HSE06 hybrid DFT predicts that the O–Si⁴⁺–O hop of Ge in a-SiO2 (structural model E, strain ε = +1.5%, around 32, θ(Si–O–Si) = 120° and 133°) has a reaction energy of the hop of 0.340 eV. HSE06 (CP2K, on a learned potential's structure, mesh: 2) gives Pb migration along Si⁰–Ge–O (Ge replacing Si³⁺) at the Si(001)/SiO2 interface under +2.5% strain (model A, entry 2, Si–Si bond length 2.33 Å, Si–O–Si bond angle 124°) a reaction energy of the hop of -1.67 eV. HSE06 (VASP, on a learned potential's structure, mesh: 2) predicts that the Si jump Si³⁺ → Ge → Si⁴⁺ with germanium in place of the bridging oxygen in Si(001)/SiO2 interface model A (across no. 1, Si-O-Si bond angle of 118°) has a reaction energy of the hop of -0.510 eV. HSE06 (VASP, on a learned potential's structure, mesh: 2) predicts that S hopping along Si⁰-Si¹⁺-O at a Si(111)/SiO2 interface, model C (entry 30: Si-Si 2.53 Å, Si-O-Si 135°) has a reaction energy of the hop of 4.21 eV. PET-MAD (a learned potential) gives As hopping along Si¹⁺-Si²⁺-O at a Si(110)/SiO2 interface, model C (entry 38: Si-Si 2.36 Å, Si-O-Si 139°) at -1.2% strain a reaction energy of the hop of 0.460 eV. HSE06 hybrid DFT predicts that the O–Ge_Si–O hop of P at Si(001)/SiO2 (model A, site 28, Ge at the Si⁴⁺ position, θ(Si–O–Si) = 148°, 148°) has a reaction energy of the hop of 0.03 eV and a migration barrier of 1.62 eV. HSE06 hybrid DFT predicts that N hopping along O-Si⁴⁺-O in amorphous SiO2, model A (around 80: Si-O-Si 138° and 171°) has a reaction energy of the hop of 0.250 eV. HSE06 (VASP, on relaxed structures, mesh: 1, relaxer: hse06) predicts that the Si jump along the B–Si(II)–O linkage at the Si(110)–SiO2 interface (B on the Si(0) site, model D, entry no. 25, Si–Si distance of 2.35 Å, Si–O–Si angle of 134°) has a reaction energy of the hop of 1.45 eV. HSE06 hybrid DFT gives the Si⁴⁺–S–Si⁴⁺ diffusion path of germanium (sulfur in place of oxygen, charge state +1) across site 9 (Si–O–Si bond angle 129°) in a-SiO2 structure B at an applied strain of -3.9% a reaction energy of the hop of 0.150 eV. HSE06 hybrid DFT predicts that H migration in the +1 charge state along the Si⁰-Si²⁺-O path at the Si(001)/SiO2 interface under +1.0% strain (model B, entry 30, Si-Si bond length 2.37 Å, Si-O-Si bond angle 143°) has a reaction energy of the hop of 0.610 eV. HSE06 (CP2K, on relaxed structures, mesh: 1) predicts that O hop at Si(001)/SiO2 (interface model B, path O–Si⁴⁺–O around site 16, θ(Si–O–Si) = 143° and 152°, strain ε = +2.0%, charge q = +1) has a reaction energy of the hop of 0.170 eV. HSE06 (VASP, on relaxed structures, arrangements: 3) gives O diffusion via the Si³⁺-GeH2-Si⁴⁺ path, with GeH2 on the O site, at a +2.0%-strained Si(111)/SiO2 interface (model A, across site 22, ∠Si-O-Si = 141°) a reaction energy of the hop of -0.190 eV. r2SCAN (VASP, relaxed, arrangements: 3) gives B hopping along Si²⁺-Si³⁺-O at a Si(110)/SiO2 interface, model E (entry 42: Si-Si 2.34 Å, Si-O-Si 141°) with charge +1 a reaction energy of the hop of -0.260 eV. HSE06 (CP2K, on relaxed structures, arrangements: 5, force limit: 0.015, mesh: 1, spin orbit: False) gives the Si(3+)→O→Si(4+) diffusion step of Ga (a-SiO2 with one VO, across site 1, θ(Si-O-Si) = 115°) a reaction energy of the hop of 0.140 eV. r2SCAN (VASP, on a learned potential's structure) gives B hopping along Si⁰-Si³⁺-S(for O) at a Si(110)/SiO2 interface, model F (entry 1: Si-Si 2.39 Å, Si-O-Si 120°) at -3.0% strain with charge +1 a reaction energy of the hop of 0.02 eV. r2SCAN (CP2K, relaxed, arrangements: 3) predicts that the jump of phosphorus along O–Si(IV)–O around site 128 in model D of amorphous SiO2 (∠Si–O–Si = 150° and 133°) has a reaction energy of the hop of -1.80 eV. HSE06 hybrid DFT gives Si hopping along Si⁰-Si³⁺-O at a Si(110)/SiO2 interface, model A (entry 5: Si-Si 2.39 Å, Si-O-Si 129°) a reaction energy of the hop of -0.01 eV. PET-MAD (a learned potential) predicts that lithium diffusion via the O–Si⁴⁺–O path around site 22 (∠Si–O–Si = 150° and 152°) in Si(001)/SiO2 interface model B with a net charge of +1 has a reaction energy of the hop of -0.540 eV. r2SCAN (VASP, relaxed, arrangements: 3, force limit: 0.015, spin orbit: False) predicts that Si migration along the O–Sn–O pathway (Sn substituted for Si⁴⁺) at the Si(110)/SiO2 interface (model B, around site 9, Si–O–Si angles of 130° and 122°) has a reaction energy of the hop of -2.32 eV. HSE06 hybrid DFT predicts that Ge migration along the Si⁰–Si²⁺–NH path (NH replacing O) at the Si(001)/SiO2 interface (model A, entry 19, Si–Si = 2.35 Å, Si–O–Si = 139°) has a reaction energy of the hop of -0.200 eV. HSE06 (VASP, on relaxed structures, arrangements: 3, mesh: 3) gives Ge hopping along Si⁰-C(for Si²⁺)-O at a Si(001)/SiO2 interface, model B (entry 12: Si-Si 2.34 Å, Si-O-Si 138°) at +4.0% strain a reaction energy of the hop of -2.94 eV. HSE06 (CP2K, on relaxed structures, arrangements: 3, mesh: 1, relaxer: hse06) gives B hopping along Si³⁺-NH(for O)-Si⁴⁺ at a Si(110)/SiO2 interface, model E (across 2: Si-O-Si 121°) with charge +1 a reaction energy of the hop of -0.230 eV. HSE06 hybrid DFT predicts that B hopping along Si²⁺-O-Ge(for Si⁴⁺) at a Si(001)/SiO2 interface, model B (across 21: Si-O-Si 150°) at -1.2% strain has a reaction energy of the hop of -0.420 eV and a migration barrier of 0 eV. HSE06 (VASP, on a learned potential's structure, cutoff ev: 600, fock grid: Normal, mesh: 2) gives Cs migration along the NH–Si⁴⁺–O path (NH replacing O) in amorphous SiO2 (model A, around site 116, Si–O–Si angles of 154° and 141°) a reaction energy of the hop of 1.32 eV.